Computed values

* the gas-phase dissociation InMe2(OMe)⁺ → InMe(OMe)⁺ + CH3: ωB97M-V//ωB97X-D3(BJ) (remark: not checked against measurements) dissociation energy at 0 K 1.01 eV
* 4H-SiC, B_i, 4H, q = +3, n_def = 1×10²⁰ cm⁻³, without phonon-carrier scattering, isotropic average: r2SCAN + T-matrix and Boltzmann transport (remark: this method missed its lab check on dopants that give free carriers; the defect's scattering is probably a little low) reduction of the lattice thermal conductivity at 300 K 28 %, added thermal resistivity at 300 K 0.92 m K/kW
* α-TeO2 [P41212], interstitial Li: DD-RSH-CAM (remark: this charge state isn't settled) distance from the Li atom to its nearest neighbour, O (charge -1) 1.91 Å
* rutile TiO2, Al_Ti–Vac_O complex, charge +2, spin 1/2, about C1 symmetry, nucleus: Al with 5 O at 1.77 to 1.92 Å, part of the defect, 1.92 Å from the atom with the most spin: r2SCAN on HSE06 geometries (remark: the isotropic part lacks core polarization) isotropic ²⁷Al hyperfine coupling a -21.2 MHz, axial ²⁷Al hyperfine coupling b (A∥ = a + 2b) 1.01 MHz
* HN(CH3)2 adsorbed on Si-terminated TiSi(210) (axes b < c < a): detailed balance with unit sticking on rev-vdW-DF2 (remark: this method missed its lab check on binding energies) log10 of the desorption rate constant in s⁻¹ (200 °C) 3.0, log10 of the desorption rate constant in s⁻¹ (300 °C) 5.3, log10 of the desorption rate constant in s⁻¹ (400 °C) 7.0
* the first transition state in the aqueous cleavage of the Si-C bond of SiF-CH2 at a corner of the cage Si4(CH2)6, whose other corners bear H (a cluster model of SiC) by OH⁻, 3 further explicit waters, etchant at 1 mol/L, associative path; at this point: Si-O forms: ωB97M-V/SMD//B3LYP-D4 Si-C Wiberg bond order (bond to the leaving group) 0.80, intrinsic atomic orbital charge on the central Si 1.58 e, intrinsic atomic orbital charge on the leaving C -1.08 e, Si-O Wiberg bond order (forming bond) 0.24
* BaNi2Al9 [P6/mmm, no. 191], r2SCAN-relaxed structure: LAK mean Fermi velocity 6.37 ×10⁵ m/s
* an isolated pair of neutral Si and Ca atoms, lowest electronic state found, head-on collision, by centre-of-mass energy: scalar-relativistic CCSD(T) (remark: not checked against measurements) distance of closest approach (at 1 eV) 2.118 Å, distance of closest approach (at 3 eV) 1.902 Å, distance of closest approach (at 10 eV) 1.525 Å, distance of closest approach (at 30 eV) 1.235 Å, distance of closest approach (at 100 eV) 0.951 Å, distance of closest approach (at 300 eV) 0.666 Å
* GaP, B_P, charge state -2, free-carrier scattering neglected, defect concentration 1 × 10²⁰ cm⁻³: HSE06 (partly with r2SCAN force constants) + T-matrix and Boltzmann transport (remark: the same calculation in r2SCAN missed its lab check on dopants that give free carriers; the defect's scattering is probably a little low) reduction of the lattice thermal conductivity at 300 K 22 %, added thermal resistivity at 300 K 2.5 m K/kW
* abstraction reaction NbF5 + CH3 → NbF4 + CH3F in the gas phase: r2SCAN-D4//ωB97X-D3(BJ) (remark: the same calculation in ωB97M-V missed its lab check on activation energies; the saddle lies below the separated products) activation enthalpy at 298 K (from separated reactants, doublet path) 81.4 kJ/mol
* Nb [Im-3m], N trapped at a vacancy: r2SCAN+rVV10 on rescaled r2SCAN geometries (remark: not checked against measurements) log10 of the vacancies per host atom needed to trap half of the N (100 °C) -5.1, log10 of the vacancies per host atom needed to trap half of the N (400 °C) -3.2, log10 of the vacancies per host atom needed to trap half of the N (800 °C) -2.4
* amorphous InGaZnO4, O atom (bonded to 2 Ga and 1 Zn at 1.78 to 1.98 Å), melt-quench model no. 8, without defects: r2SCAN with semicore states (remark: such values missed their lab check; a learned potential made the glass) quadrupole coupling C_Q of ¹⁷O 4.37 MHz
* amorphous Ga-Zn oxide (Ga:Zn = 1:5), O atom (neighbours Ga at 1.87 Å (which has 4 O), Zn at 2.00 Å (4 O), Zn at 2.06 Å (3 O), Zn at 2.08 Å (4 O)), defect-free, quenched sample 1: HSE06 ΔSCF on r2SCAN geometries (remark: not checked against measurements; a learned potential made the glass) core-level O 1s binding-energy shift (relative to its element's mean in the defect-free film) 0.28 eV
* gaseous tris(ethylcyclopentadienyl)yttrium (Y(EtCp)3), C atom (bonded to H, 2 C and Y; C-C 1.41 Å, C-Y 2.73 Å; one of 6 alike), isolated molecule: r2SCAN on r2SCAN+rVV10 geometries Bader charge of C (ground state) -0.19 e, Bader charge of C (with the core hole, counting its charge) -1.26 e
* α-Al2O3, S_O, overall spin moment 0 μB when the defect charge is +2, 1 μB when it is +1: HISS (remark: one charge is never the lowest (negative U); a lower electronic state was found; such values missed their lab check) relaxation energy (charge +2, from the geometry of charge +1) 2.83 eV, relaxation energy (charge +1, from the geometry of charge +2) 3.72 eV
* Si0.5Ge0.5(100)-(2×1), with one H on each dimer atom, etch step (*Ge)2(*GeH)SiH + H2O(g) → (*Ge)2SiH(OH) + *GeH2 (H2O breaking the Si-Ge dimer bond), at a site where one Si atom starts bonded to H at 1.49, Ge at 2.38, Ge at 2.39, Ge at 2.44 Å, 1.22 nm² cell: ωB97M-V//r2SCAN+rVV10 (remark: not checked against measurements; one random arrangement of the alloy) adsorption energy before reaction (negative if bound) -0.19 eV, reaction energy (from the separated reactants to the product) -0.75 eV, reaction energy (from the separated reactants to the product, at the best site found) -0.78 eV
* layer of N adatoms on the Si-terminated HfSi(210) surface (b < c < a setting), surface cell area 1.07 nm²: optB88-vdW//rev-vdW-DF2 (remark: not checked against measurements; the surface itself rearranges; lies above a mixture of thinner and denser layers in rev-vdW-DF2) mean formation energy per adsorbate (9.4 per nm², against N2(g)) -1.19 eV
* the gas-phase dissociative electron attachment e⁻ + SiF2(NEtMe) → SiF2⁻ + NEtMe: CCSD(T)//ωB97X-D3(BJ) (remark: not checked against measurements) thermochemical threshold energy at 0 K 1.78 eV
* gas-phase dissociative electron attachment e⁻ + (SiMeCl2)2 → CH3SiCl2SiCl2⁻ + CH3, parent molecule: 1,1,2,2-tetrachloro-1,2-dimethyldisilane: r2SCAN-D4//ωB97X-D3(BJ) (remark: not checked against measurements) thermochemical threshold energy at 0 K 0.86 eV
* Mg substituting for one Ti atom at a depth of 1.0 Å in Si-terminated C54 TiSi2(111), axes chosen so that a < b < c: RPBE on rescaled rev-vdW-DF2 geometries (remark: the same calculation in rev-vdW-DF2 missed its lab check on pure metals; the clean surface is partly reconstructed) substitution energy (Mg taken from solid Mg, Ti returned to solid Ti) 1.71 eV, segregation energy (from the like site 4.7 Å deep, negative if this site is favored) -1.03 eV
* Ni substituting for Si at the metastable form of the coincidence interface of Si-terminated NiSi2(111) with N-terminated TiN(111), one antisite atom per 0.88 nm², matched at 7:12 surface cells, rotated by 10.9°, TiN strained by -2.8% and -2.8%: RPBE (remark: the same calculation in r2SCAN missed its lab check; an idealized interface, with no sites tried inside the TiN; the clean interface may be only metastable; the conductor would break within itself first; the fracture surfaces are metastable) Rice-Wang change in the work of separation per antisite atom (negative if embrittling) (antisite atom on the NiSi2 fracture surface) -0.32 eV
* hexafluoroacetylacetone (enol) adsorbed on α-cristobalite SiO2(101) with 2.4 OSiMe3 and 2.4 OH per nm², coverage 0.61 per nm², reacted: C6H5O2F6 (with CH3 from the surface, on Si), 1 O-H bond opened and 1 O-H bond formed: HSE06-D3//r2SCAN+rVV10 (remark: not checked against measurements; one of several forms of this termination; other products may be lower) reactive adsorption energy from the gas (negative if exothermic) -1.62 eV
* N at the asymmetric 31° grain boundary (-5 -3 4)/(-3 2 1) in θ-CuAl2, lowest-energy decoration found, 3.63 solute atoms per nm²: PBEsol + Landauer transport (remark: the same calculation in r2SCAN missed its lab check on pure metals' clean boundaries; the solute changed the boundary's structure) specific resistance added to the clean boundary's 0.27 fΩ m², specific resistance 1.20 fΩ m², mean electron reflection probability (incident from the (-5 -3 4) grain) 54.8 %, mean electron reflection probability (incident from the (-3 2 1) grain) 53.3 %, Landauer conductance per area 0.4499 ×10¹⁵ S/m²
* CH2CH on the mixed cobalt/silicon-terminated CoSi2 (110) surface: r2SCAN+rVV10//rev-vdW-DF2 (remark: the same calculation in rev-vdW-DF2 missed its lab check) formation energy (against CH4(g) and H2(g)) 1.59 eV